Calculated properties

formula & space group & system & functional & remark & a$_{iso}$(⁸⁷Sr) [MHz] & dipolar hyperfine coupling constant T of ⁸⁷Sr (A∥ = a$_{iso}$ + 2T) [MHz] \\
\hline
HZO & Pc & W$_\text{Hf}$-Sr$_\text{Hf}$, polar orthorhombic phase, Hf and Zr in alternate (001) planes, charge -2, spin 1, about C1 symmetry, nucleus: Sr with 8 O at 2.26 to 3.02 Å, part of the defect, 3.71 Å from the atom with the most spin & hybrid DFT (HSE06) & the isotropic part lacks core polarization & -0.23 & -0.14 \\